First-principles data

B2GP-PLYP-D3(BJ)//ωB97X-D3(BJ) run on the gas-phase dissociative electron attachment e⁻ + Co(CO)(NO)(CNMe) → Co(NO)(CNMe)⁻ + CO, CNMe: methyl isocyanide (remark: not checked against measurements) finished: thermodynamic energy threshold E_thr at 0 K = 0.50 eV
CCSD(T)//ωB97X-D3(BJ) run on gas-phase ion-pair formation e⁻ + ZnEt(OEt) → Zn(OEt)⁻ + C2H5⁺ + e⁻ (remark: not checked against measurements) finished: thermodynamic energy threshold E_thr at 0 K = 9.45 eV
B2GP-PLYP-D3(BJ)//ωB97X-D3(BJ) run on gas-phase dissociative electron attachment e⁻ + GeCl3(Me-amd) → GeCl3 + Me-amd⁻, Me-amd: N,N'-dimethylacetamidinato (remark: not checked against measurements) finished: thermodynamic energy threshold E_thr at 0 K = 1.77 eV
ωB97M-V//ωB97X-D3(BJ) run on the gas-phase dissociative ionization e⁻ + CH2Ph → C7H6 (SMILES [CH]c1ccccc1) + H⁺ + 2 e⁻, parent molecule: benzyl radical (remark: not checked against measurements; a ground state's spin is unsure) finished: thermodynamic energy threshold E_thr at 0 K = 18.17 eV
PBE0-D3(BJ)//ωB97X-D3(BJ) run on loss of Cl⁻ from BFCl on gas-phase electron attachment to leave neutral BF (remark: not checked against measurements) finished: thermodynamic energy threshold E_thr at 0 K = -0.36 eV
PBE0-D3(BJ)//ωB97X-D3(BJ) run on electron-induced heterolytic cleavage CCl2Br → CCl2⁺ + Br⁻ in the gas phase (remark: not checked against measurements) finished: thermodynamic energy threshold E_thr at 0 K = 8.17 eV
ωB97M-V//ωB97X-D3(BJ) run on Cl-loss channel forming NbCl4(OH2)⁻ in DEA to gaseous NbCl5(OH2) (remark: not checked against measurements) finished: thermodynamic energy threshold E_thr at 0 K = 0.19 eV
B2GP-PLYP-D3(BJ)//ωB97X-D3(BJ) run on the gas-phase dissociative electron attachment e⁻ + SiH(NsBu2) → SiH⁻ + NsBu2 (remark: not checked against measurements) finished: thermodynamic energy threshold E_thr at 0 K = 2.84 eV
B2GP-PLYP-D3(BJ)//ωB97X-D3(BJ) run on the gas-phase dissociative electron attachment e⁻ + W(OH)4 → W(OH)3 + OH⁻ (remark: not checked against measurements; a ground state's spin is unsure) finished: thermodynamic energy threshold E_thr at 0 K = 2.76 eV
PBE0-D3(BJ)//ωB97X-D3(BJ) run on gas-phase dissociative electron attachment e⁻ + InMe2Cl → InMe2⁻ + Cl (remark: not checked against measurements) finished: thermodynamic energy threshold E_thr at 0 K = 3.12 eV
ωB97M-V//ωB97X-D3(BJ) run on gas-phase ion-pair formation e⁻ + MoCpMe(CO)3 → MoCp(CO)3⁺ + CH3⁻ + e⁻ (remark: not checked against measurements) finished: thermodynamic energy threshold E_thr at 0 K = 9.02 eV
B2GP-PLYP-D3(BJ)//ωB97X-D3(BJ) run on gas-phase dissociative electron attachment e⁻ + BMe2(NEt2) → BMe2 + NEt2⁻ (remark: not checked against measurements) finished: thermodynamic energy threshold E_thr at 0 K = 4.56 eV
PBE0-D3(BJ)//ωB97X-D3(BJ) run on gas-phase electron-impact dissociative ionization e + NiOCl → NiCl⁺ + O + 2e (remark: not checked against measurements) finished: thermodynamic energy threshold E_thr at 0 K = 12.56 eV
PBE0-D3(BJ)//ωB97X-D3(BJ) run on process ZrOI2(g) + e⁻ → ZrOI(g) + I⁺(g) + 2e⁻ (remark: not checked against measurements; includes a large, rough spin-orbit shift) finished: thermodynamic energy threshold E_thr at 0 K = 13.98 eV
r2SCAN-D4//ωB97X-D3(BJ) run on gas-phase dissociative electron attachment e⁻ + LaCl2(SMe) → LaCl2 + SMe⁻ (remark: not checked against measurements) finished: thermodynamic energy threshold E_thr at 0 K = 1.92 eV
ωB97M-V//ωB97X-D3(BJ) run on gas-phase ion-pair process e⁻ + AlCl(NCO) → AlCl⁺ + NCO⁻ + e⁻ (remark: not checked against measurements) finished: thermodynamic energy threshold E_thr at 0 K = 8.75 eV
ωB97M-V//ωB97X-D3(BJ) run on gas-phase dissociative ionization e⁻ + Co(NH2)(chd) → Co(NH2) + chd⁺ + 2 e⁻, chd: 1,3-cyclohexadiene (remark: not checked against measurements; a ground state's spin is unsure; spin-contaminated) finished: thermodynamic energy threshold E_thr at 0 K = 9.63 eV
ωB97M-V//ωB97X-D3(BJ) run on the gas-phase dissociative electron attachment e⁻ + NbCl4(SMe) → NbCl3(SMe)⁻ + Cl (remark: not checked against measurements) finished: thermodynamic energy threshold E_thr at 0 K = 0.54 eV
PBE0-D3(BJ)//ωB97X-D3(BJ) run on gas-phase dissociative ionization e⁻ + ZnCl2(NMe3) → ZnCl2 + NMe3⁺ + 2 e⁻ (remark: not checked against measurements) finished: thermodynamic energy threshold E_thr at 0 K = 8.61 eV
B2GP-PLYP-D3(BJ)//ωB97X-D3(BJ) run on gas-phase dissociative ionization e⁻ + SnCl2(NMe2) → SnCl2 + NMe2⁺ + 2 e⁻ (remark: not checked against measurements; a ground state's spin is unsure; the ion is taken intact, though it has a lower isomer) finished: thermodynamic energy threshold E_thr at 0 K = 9.87 eV
ωB97M-V//ωB97X-D3(BJ) run on process AlO2(g) + e⁻ → AlO(g) + O⁺(g) + 2e⁻ (remark: not checked against measurements) finished: thermodynamic energy threshold E_thr at 0 K = 17.60 eV
ωB97M-V//ωB97X-D3(BJ) run on AlH⁻ + NH3⁺ ion-pair channel of gas-phase AlH(NH3) under electron impact (remark: not checked against measurements) finished: thermodynamic energy threshold E_thr at 0 K = 10.55 eV
PBE0-D3(BJ)//ωB97X-D3(BJ) run on process MnCl3(g) + e⁻ → MnCl2(g) + Cl⁺(g) + 2e⁻ (remark: not checked against measurements) finished: thermodynamic energy threshold E_thr at 0 K = 14.71 eV
CCSD(T)//ωB97X-D3(BJ) run on the gas-phase dissociative ionization e⁻ + Ge(NH2)3 → Ge(NH2)2 + NH2⁺ + 2 e⁻ (remark: not checked against measurements) finished: thermodynamic energy threshold E_thr at 0 K = 12.57 eV